O vacancy near the Al2O3/Ga-terminated GaAs(001) interface, 0.1 Å into the amorphous Al2O3 from interface 1, the upper cation-terminated (001) face of GaAs against Al2O3 by HISS (remark: one site in one model; shallow levels aren't counted; includes a wider rearrangement of the stack; a lower structure may be missing) → stable charge with the Fermi level at the VBM of GaAs 2 e, stable charge with the Fermi level at the CBM of GaAs 0.00 e